| compound | space group | system | method | remark | density of electronic states g(E) within roughly 0.4 eV on either side of the Fermi level [states/eV per atom] |
|---|---|---|---|---|---|
| Mg5PbNb2Ir8 | P4/mmm | far pair | r²SCAN | doubtful: the average over energy may be far from the value at the Fermi level itself, and can even change the other way | 0.374 |